Calculated properties

An O atom (neighbours In at 2.06 Å (which has 6 O), In at 2.06 Å (7 O), In at 2.08 Å (6 O)) in non-crystalline In-Ga oxide of metal composition In:Ga = 2:1 (pristine, quenched model 7) was studied in r2SCAN (remark: not checked against measurements; a learned potential made the glass), where its initial-state oxygen 1s core-electron binding energy minus its mean value in the film without defects equals -0.58 eV. Within r2SCAN, an O atom (bonded to 3 Ga; 3.82 Å from the defect) at an O vacancy holding one H (charge -1; as H on metal; the missing O was bonded to 2 Ga and 1 Zn; nearest metals Ga at 1.3 Å, Ga at 1.7 Å, Zn at 2.1 Å, Ga at 3.0 Å and Ga at 3.5 Å) in amorphous In-Ga-Zn-O (In:Ga:Zn = 1:4:1) (remark: not checked against measurements; a learned potential made the glass; metals trap two of the electrons, and in HSE06 such forms are almost never as stable as charge +1; without the cell's charged background, about 0.2 eV higher per unit of positive charge; with the core hole its sign may differ) is found to have an initial-state oxygen 1s core-electron binding energy minus its mean value in the film without defects of 0.89 eV and an initial-state O 1s core-level binding energy shift relative to the same atom in the defect-free structure of 0.08 eV. An O atom (bonded to 2 Ga and 1 Zn; 3.42 Å from the defect) at an O vacancy with one H 2.2 Å away (charge -1; as H on metal; the missing O was bonded to 2 Ga and 1 Zn; the metals nearest to the vacant site are Ga at 1.2 Å, Zn at 1.9 Å, Ga at 2.4 Å, Ga at 2.7 Å and Zn at 3.1 Å) in non-crystalline Ga-Zn oxide of metal composition Ga:Zn = 2:1 was studied in r2SCAN (remark: not checked against measurements; a learned potential made the glass; metals trap two of the electrons; without the cell's charged background, about 0.2 eV higher per unit of positive charge; with the core hole its sign may differ), where its initial-state oxygen 1s core-electron binding energy minus its mean value in the film without defects equals 0.45 eV and its initial-state O 1s core-level binding energy shift relative to the same atom in the defect-free structure equals 0.02 eV. An O atom (bonded to 3 In and 1 Ga; 3.22 Å from the defect) at interstitial H (charge +1; as a hydroxyl; nearest metals Ga at 2.3 Å, In at 2.4 Å, In at 2.6 Å, Ga at 2.7 Å and In at 2.9 Å) in non-crystalline In-Ga oxide of metal composition In:Ga = 1:2 was studied in r2SCAN (remark: not checked against measurements; a learned potential made the glass; without the cell's charged background, about 0.2 eV higher per unit of positive charge; with the core hole its sign may differ), where its initial-state oxygen 1s core-electron binding energy minus its mean value in the film without defects equals -0.36 eV and its initial-state O 1s core-level binding energy shift relative to the same atom in the defect-free structure equals -0.09 eV. An O atom (bonded to 1 In and 2 Ga; 3.19 Å from the defect) at an O vacancy holding one H (charge -1; as H on metal; the missing O was bonded to 3 Ga; nearest metals Ga at 1.6 Å, Ga at 1.8 Å, Ga at 2.5 Å, Ga at 3.4 Å and Ga at 3.6 Å) in non-crystalline In-Ga oxide of metal composition In:Ga = 1:5 was studied in r2SCAN (remark: not checked against measurements; a learned potential made the glass; metals trap two of the electrons, and in HSE06 such forms are almost never as stable as charge +1; without the cell's charged background, about 0.2 eV higher per unit of positive charge; with the core hole its sign may differ), where its initial-state oxygen 1s core-electron binding energy minus its mean value in the film without defects equals -0.26 eV and its initial-state O 1s core-level binding energy shift relative to the same atom in the defect-free structure equals -0.53 eV. An O atom (bonded to 3 Ga; 3.16 Å from the defect) at an O vacancy holding one H (charge +1; as H on metal; the missing O was bonded to 1 In and 2 Ga; nearest metals Ga at 1.6 Å, In at 2.2 Å, Ga at 2.8 Å, In at 3.4 Å and Ga at 3.6 Å) in non-crystalline In-Ga oxide of metal composition In:Ga = 1:1 was studied in r2SCAN (remark: not checked against measurements; a learned potential made the glass; includes a lasting rearrangement of the glass; without the cell's charged background, about 0.2 eV higher per unit of positive charge; with the core hole its sign may differ), where its initial-state oxygen 1s core-electron binding energy minus its mean value in the film without defects equals 0.21 eV and its initial-state O 1s core-level binding energy shift relative to the same atom in the defect-free structure equals 0.20 eV. An O atom (bonded to 1 In and 2 Ga; 3.97 Å from the defect) at an O vacancy holding one H (charge +1; as H on metal; the missing O was bonded to 1 In, 1 Ga and 2 Zn; nearest metals Zn at 1.9 Å, Zn at 2.0 Å, Ga at 2.1 Å, In at 2.4 Å and In at 3.3 Å) in amorphous In-Ga-Zn oxide (In:Ga:Zn = 2:3:1) was studied in r2SCAN (remark: not checked against measurements; a learned potential made the glass; without the cell's charged background, about 0.2 eV higher per unit of positive charge; with the core hole its sign may differ), where its initial-state oxygen 1s core-electron binding energy minus its mean value in the film without defects equals 0.02 eV and its initial-state O 1s core-level binding energy shift relative to the same atom in the defect-free structure equals -0.03 eV. Within r2SCAN, an O atom (bonded to 1 In and 3 Zn; 3.17 Å from the defect) at interstitial H (charge -1; as a hydroxyl; nearest metals Zn at 2.2 Å, Zn at 2.5 Å, Zn at 2.6 Å, In at 2.8 Å and In at 2.9 Å) in non-crystalline In-Zn oxide of metal composition In:Zn = 1:2 (remark: not checked against measurements; a learned potential made the glass; it may ionize in a larger cell; metals trap two of the electrons, and in HSE06 such forms are almost never as stable as charge +1; without the cell's charged background, about 0.2 eV higher per unit of positive charge; with the core hole its sign may differ) is found to have an initial-state oxygen 1s core-electron binding energy minus its mean value in the film without defects of -0.48 eV and an initial-state O 1s core-level binding energy shift relative to the same atom in the defect-free structure of -0.54 eV.